DFT results

formula, symmetry, case, theory, remark, result
tetragonal Pt5Ni4Co, P4/mmm, -, PBEsol+DMFT, -, long-time d-shell moment in the paramagnet (maximum over sites) 1.225 Bohr magnetons; highest instantaneous on-site magnetic moment of the d electrons 1.774 Bohr magnetons; quasiparticle mass renormalisation 1.916
tetragonal NiPdCu4Zn6, I4/mmm, -, r2SCAN, "doubtful: the k-mesh, or the interpolation on it, may be too coarse", a-axis lattice constant 4.045 angstrom; c lattice constant 18.46 angstrom
rhombohedral AgZnIn2, R-3m, +2.4% equibiaxial strain in (0001), r2SCAN, -, theoretical band-gap energy 0.00 eV
hexagonal CrV3C2N2, P-6m2, -, PBEsol, -, electronic density of states near the Fermi level (within about 0.2 eV) 0.710 states/eV per atom; spin polarisation near the Fermi level -7.74 %; largest atomic spin magnetic moment 0.253 Bohr magnetons
orthorhombic HfSi6C7, Imm2, -, HSE06, -, theoretical direct band gap 1.642 eV
triclinic Co2AlInO8, P-1, "spin-polarized, FM", OFR2, -, net spin moment 0.33 Bohr magnetons per atom
monoclinic SrCa5Pt3Li3, Cm, under 0.5 GPa pressure, HSE06, -, V/N 28.3 Å³/atom
Mg4PdAg2, R-3m, -, MACE-MPA-0 (machine-learned potential), -, E_f -0.32 eV atom⁻¹
trigonal Cr4Zn2CN, P-3m1, -, r2SCAN, "doubtful: the cells may be in different spin or electronic states, so their differences needn't come from the stated change", single-crystal elastic constant C44 123.4 GPa
ZrSn4S7Se3, P3m1, -, evGW0@PBEsol, -, theoretical band-gap energy 1.36 eV
monoclinic Hf2MnSe3S3, Cm, at the lattice parameters of Ti2MnSe3S3, HSE06, -, electronic density of states near the Fermi level (within about 0.2 eV) 0.067 states/eV per atom; spin polarisation near the Fermi level 73.14 %; largest atomic spin magnetic moment 3.561 Bohr magnetons
monoclinic Al6PAs2Sb3, Cm, -, PBEsol, doubtful: it relaxed to a cell whose proportions differ from the given one's by over 8%, electron effective mass m* 0.13 mₑ